Calculated properties

(010) Zn₂MoHf₃ surface [Cmmm] by r²SCAN → surface formation energy 1.97 J m⁻²
(10-10) ScDy₂ surface [P6₃/mmc] by r2SCAN+rVV10 → surface formation energy 1.26 J m⁻²
Mg4HgS5 [R-3m], (10-17) surface by r2SCAN+rVV10 → surface formation energy 0.57 J m⁻²
(100) Cu₂S₃ surface [Fdd2] by r2SCAN+rVV10 → surface formation energy 0.37 J m⁻²
(-112) Sn₄TiO₁₀ surface [P-1] by r²SCAN → surface formation energy 1.23 J m⁻²
InS [Pnnm], (100) surface by r²SCAN (remark: perhaps lowered by a distortion) → surface formation energy 0.45 J m⁻²
(221) AlTa₃ surface [Pm-3n] by r²SCAN → surface formation energy 2.36 J m⁻²
(20-21) GaZr₂N surface [P6₃/mmc] by r²SCAN → surface formation energy 1.71 J m⁻²
(0001) Y₆TeO₁₂ surface [R-3] by r²SCAN → surface formation energy 0.97 J m⁻²
Sr2InNbO6 [P21/c], (110) surface by r²SCAN → surface formation energy 1.23 J m⁻²
(221) FeSi-type TcSi surface by r²SCAN → surface formation energy 2.60 J m⁻²
(100) spinel Sc₂MnS₄ surface by r²SCAN → surface formation energy 0.66 J m⁻²
(11-21) InPtPr surface [P-62m] by r²SCAN → surface formation energy 1.05 J m⁻²
(11-21) Y₂Ge surface [P-62m] by r²SCAN → surface formation energy 1.11 J m⁻²
MgNiGe2O6 [R3], (10-17) surface by r²SCAN → surface formation energy 1.29 J m⁻²
(100) GeIrS surface [P2₁/c] by r²SCAN → surface formation energy 0.78 J m⁻²